crystal, space group, functional, remark, directional harmonic mean hole mass ⟨1/m_h*⟩⁻¹ [m0]
Sn3N4, I-43d, rVV10, doubtful: the gap is so narrow that the bands may be inverted, 0.890